First-principles data

Within optB88-vdW//rev-vdW-DF2, the reaction Mo(PhEt)2* → Mo(cyclo[C(CHCH3)CHCHCHCHCH])(PhEt)* + H* on Mo(110) precovered with 4.6 H per nm² (1.75 nm² cell, PhEt: ethylbenzene) (remark: the same calculation in rev-vdW-DF2 missed its lab check on clean surfaces' barriers; any barrier to entering the layer is left out) is found to have an Ea,app (from the gas-phase reactant) of -1.57 eV.

the decomposition of adsorbed SiH3N(C(CH3)(NCH3))(CH3) to adsorbed SiH2N(C(CH3)(NCH3))(CH3) and adsorbed H over Rh(111) was studied in r²SCAN+rVV10//rev-vdW-DF2 (remark: the same calculation in rev-vdW-DF2 missed its lab check; it probably has a faster way to split; only an estimate, as no saddle converged; the slab's lower magnetic state isn't used; a reactant or product has no intact minimum), where its Ea,app (from the gas-phase reactant) equals -0.67 eV.

Within r²SCAN+rVV10//rev-vdW-DF2, RuO4* dissociation to RuO3* + O* on Si/Ru(0001) with 11.8 Si atoms/nm² (in-plane cell area 1.02 nm²) (remark: the same calculation in rev-vdW-DF2 missed its lab check on clean surfaces' barriers; the layer has a lower arrangement that the search missed; the barrier may be too high, as the path starts above the reactants' lowest state; the saddle has no imaginary mode on a rigid slab; the surface itself rearranges; the layer rearranges into a lower form than its reference) is found to have an Ea,app (from the gas-phase reactant) of -9.78 eV.

the reaction TiCpCl3* → TiCpCl2* + Cl* on Si-terminated C54-TiSi2(111) precovered with 18.4 Si per nm² (in-plane cell area 1.36 nm²) was studied in r²SCAN+rVV10//rev-vdW-DF2 (remark: the same calculation in rev-vdW-DF2 missed its lab check on clean surfaces' barriers; the surface itself rearranges; the layer rearranges into a lower form than its reference; the layer is metastable; only an estimate, as no saddle converged; a reactant or product has no intact minimum), where its Ea,app (from the gas-phase reactant) equals -1.23 eV and its ETS(covered) − ETS(clean), both relative to the gas phase equals -1.06 eV.

Within rev-vdW-DF2, the reaction Ir(EtCp)(chd)* → Ir(chd)* + (EtCp)* on Ir(111) precovered with 1.2 (EtCp) per nm² (1.61 nm² cell, chd: 1,3-cyclohexadiene) (remark: this method missed its lab check on clean surfaces' barriers; any barrier to entering the layer is left out; DFT didn't follow the whole path; the saddle is mainly another motion than the bond's breaking) is found to have an Ea,app (from the gas-phase reactant) of -0.30 eV.

MoO2Br2* dissociation into MoO2Br* and Br* on the Si-terminated (112) surface of tetragonal MoSi2 with 12.1 preadsorbed O atoms per nm² (in-plane cell area 1.24 nm²) was studied in rev-vdW-DF2 (remark: this method missed its lab check on clean surfaces' barriers; the layer has a lower arrangement that the search missed; the surface itself rearranges; the layer rearranges into a higher form than its reference, and a lower one may exist; may include a further rebuilding of the surface), where its Ea,app (from the gas-phase reactant) equals 0.39 eV.